Calculated properties

the transition state for diffusion of F into the N-terminated ε-TaN(10-11) surface, the most weakly bound atom of an adsorbed layer of 4.8 F atoms/nm² (4 per cell), with the others left on the surface, between its most stable site on the surface and that up to 2.15 Å deep
functional: rev-vdW-DF2
remark: the saddle leads to a state with a displaced host atom
height of F relative to the top atomic plane of the clean surface: -1.21 Å
distance between F and the closest Ta atom: 2.08 Å
distance between F and the closest N atom: 2.41 Å
minimum separation between this F and the remaining F adatoms: 3.65 Å
net Bader charge of F: -0.84 e

fluorine interstitial in the subsurface region of Rh(110), F in its lowest-energy position at depths up to 2.15 Å, 1.6 atoms nm⁻²
functional: rev-vdW-DF2
remark: a host atom moved far off its site
height of F relative to the top atomic plane of the clean surface: -1.84 Å
distance between F and the closest Rh atom: 1.98 Å
net Bader charge of F: -0.64 e